Computed values

Fr2NiH4 (P42/mnm) was studied in r²SCAN, where its average electron effective mass equals 1.70 mₑ.
Within HSE06, KAuH3 (I4/mmm) is found to have a calculated lowest direct bandgap of 2.50 eV, a calculated SOC-corrected band gap of 2.44 eV and a calculated smallest same-k valence-to-conduction gap with SOC of 2.46 eV.